Simulation summary

| Formula | Space group | System | Theory | Remark | Result |
|---|---|---|---|---|---|
| chalcopyrite ZnSiP$_{2}$ | I$\bar{4}$2d, no. 122 | (110) surface, 7.6 Å film | r²SCAN | - | electron affinity 4.6 eV |
| HfSnO4 | Cmmm | Ta substituting for Hf, under -0.8% of biaxial strain in the (010) plane ({110} on the underlying tetragonal axes), 1 in 4 | GGA-PBE | doubtful: it includes the strain energy of another functional's geometry | substitution energy 2.6 eV |